Computed values

Sr2Ag3In6 in P-62m by DFT-PBEsol (remark: without LO-TO splitting) => highest phonon wavenumber at q = 0 (without LO–TO splitting) 167 1/cm
SrAuZn3 in I4mm by DFT-PBEsol (remark: without LO-TO splitting) => highest phonon wavenumber at q = 0 (without LO–TO splitting) 175 1/cm